{"compound": "2H-MoS2", "space_group": "P63/mmc", "system": "Ni on Mo's site, in the growth that favours it most", "method": "r2SCAN+rVV10 with HSE06 band edges", "remark": "The perfect crystal gains by a distortion that a defect or a carrier set off in another calculation, so it is probably unstable at 0 K, and these numbers are for the undistorted form", "defect formation energy at the valence band maximum (q = +1) [eV]": 3.04, "defect formation energy at the valence band maximum (q = 0) [eV]": 3.07, "defect formation energy at the valence band maximum (q = -1) [eV]": 3.69, "defect formation energy at the valence band maximum (q = -2) [eV]": 4.91, "defect formation energy at the valence band maximum (q = -3) [eV]": 6.73, "defect formation energy at the valence band maximum (q = -4) [eV]": 8.68}
{"compound": "LaRu2Al2B", "space_group": "P4/mmm", "system": "neutral vacancy on the aluminum sublattice (V(Al)), Al-rich", "method": "r²SCAN", "formation energy E_f [eV]": 3.0}
{"compound": "GaAs", "system": "arsenic-on-gallium antisite defect (As(Ga))", "method": "HSE06", "total spin moment for q = +2 [Bohr magnetons]": 0, "total spin moment for q = +1 [Bohr magnetons]": 1, "total spin moment for q = 0 [Bohr magnetons]": 0}
{"compound": "Ba4TiSb4", "space_group": "P4_2/nmc", "system": "titanium self-interstitial (Ti(i))", "method": "HSE06", "remark": "further charges may be stable", "trap level Et − Ev (+/2+) [eV]": 0.76, "trap depth Ec − Et (+/2+) [eV]": 0.33}
{"compound": "wurtzite AlN", "space_group": "P63mc", "system": "Mg on Al's site next to a vacancy of Al", "method": "PBE0", "remark": "Mg_Al–v_Al can rearrange into a lower defect", "metastable trap level Et − Ev (0/+) [eV]": 0.69}
{"compound": "Rb3Tl2I5", "space_group": "C2/m", "system": "vacancy on the rubidium sublattice (V(Rb)), 4i site at (0.2, 0, 0.8)", "method": "r2SCAN+rVV10 with HSE06 band edges", "remark": "further charges may be stable", "unpaired electron number in the q = 0 state": 1, "unpaired electron number in the q = -1 state": 0.00}
{"compound": "VO(PO4)", "space_group": "P4/n", "system": "interstitial lithium (Li(i))", "method": "r2SCAN+rVV10 with HSE06 band edges", "unpaired electron number in the q = +1 state": 0.00, "unpaired electron number in the q = 0 state": 1}
{"compound": "SrCuAs", "space_group": "P6_3/mmc", "method": "r2SCAN with HSE06 band edges", "remark": "only lower bounds", "p-type Fermi-level pinning energy relative to the valence band maximum [eV]": -2.26, "n-type doping limit below the CBM [eV]": 0.32}
{"compound": "ZnSnSbAs", "space_group": "Cc", "system": "tin-on-zinc antisite defect (Sn(Zn))", "method": "HSE06", "remark": "further charges may be stable", "trap level Et − Ev (+/2+) [eV]": 0.50, "trap depth Ec − Et (+/2+) [eV]": 0.01, "trap level Et − Ev (0/+) [eV]": 0.51, "trap depth Ec − Et (0/+) [eV]": 0.00}
{"compound": "RbH2I", "space_group": "Pmmn", "method": "r2SCAN+rVV10", "formation energy from the elements [eV per atom]": -0.8}
{"compound": "KLi2AsSe4", "space_group": "I-42m", "system": "interstitial hydrogen (H(i)), in the growth limit that most favours this defect", "method": "r2SCAN+rVV10 with HSE06 band edges", "defect formation energy at the valence band maximum (q = +1) [eV]": 0.44}
{"compound": "Ti3SnO8", "space_group": "Immm", "system": "neutral Ti vacancy, site 4f at 0.25 0.5 0, Ti-rich", "method": "r²SCAN", "formation energy E_f [eV]": 14.2}
{"compound": "Ba2GeO4", "space_group": "P21/c", "system": "interstitial H, in the growth that favours it most", "method": "r2SCAN with HSE06 band edges", "defect formation energy at the valence band maximum (q = +1) [eV]": -2.23, "defect formation energy at the valence band maximum (q = -1) [eV]": 5.84}
{"compound": "CdZnSe2", "space_group": "P-4m2", "system": "interstitial Cd", "method": "r2SCAN+rVV10 with HSE06 band edges", "remark": "further charges may be stable", "unpaired electron number in the q = +2 state": 0.00, "unpaired electron number in the q = +1 state": 1, "unpaired electron number in the q = 0 state": 0.00}
{"compound": "L21 Co2FeSi", "system": "dilute limit of Sr doping", "method": "r²SCAN", "remark": "it replaces Fe", "enthalpy of solution at saturation [eV]": 4.39, "relaxation volume ΔV_rel [Å³ per solute atom]": 14.9}
{"compound": "2H-YCuO2", "system": "vacancy on the yttrium sublattice (V(Y))", "method": "HSE06", "trap level Et − Ev (3-/2-) [eV]": 1.07, "trap depth Ec − Et (3-/2-) [eV]": 2.88}